| compound | symmetry | system | theory | remark | result |
|---|---|---|---|---|---|
| bixbyite In2O3 | #206 | substitutional vanadium impurity at the indium site, at the 24d position, 6 × O at ⟨d⟩ = 2.19 Å | DD-RSH-CAM | a further charge may be stable; this method missed its lab check | highest stable defect charge state 2 e; lowest thermodynamically stable charge state 0.00 e |
| gas-phase reaction Zr(SiH3)(NMe2)3 → Zr(NMe2)3 + SiH3 | - | - | a collision-limit estimate on CCSD(T)//PBE0-D3(BJ) | not checked against measurements | upper limit of log10 k∞ (k∞ in s⁻¹) at 200 °C -12.7; upper limit of log10 k∞ (k∞ in s⁻¹) at 300 °C -7.3; upper limit of log10 k∞ (k∞ in s⁻¹) at 400 °C -3.5 |